Al₀.₈₃Sc₀.₁₇N (wurtzite), La content 16.7% of cation sites (stress-free, one quasi-random Al32Sc8La8N48 cell, single domain) was studied in DFT (PBEsol) (remark: not checked against measurements), where its C11 equals 219 GPa, its C12 equals 130 GPa, its C13 equals 109 GPa, its C33 equals 208 GPa and its C44 equals 60 GPa.
The reaction Si-H + H2 → Si-H + H2 of one molecule with one Si-H bond in H₁₂Si₁₀₈ model of a-Si:H with 10% H (mean over 3 typical bonds) was studied in rev-vdW-DF2 on r2SCAN+rVV10 geometries (remark: barely checked against measurements; a learned potential made the glass; some cells of the glass have a lower form; probably about 0.2 eV too low, to judge by coupled cluster on molecules), where its barrier height ΔE‡ relative to the infinitely separated molecule and glass equals 2.39 eV.
B2 ScAg in Pm3̄m was studied in hybrid DFT (HSE06) (remark: not checked against measurements), where its ρ₀λ figure of merit in the constant-mean-free-path approximation equals 9.40 ×10⁻¹⁶ Ω m².
Cr incorporated on the Zr sublattice in polar orthorhombic ZrO₂ (with the pure elements as reservoirs) was studied in hybrid DFT (HSE06) (remark: a hybrid suits this metal reservoir poorly; not checked against measurements), where its ΔEf(q = -2) with the Fermi energy at the VBM equals 12.00 eV.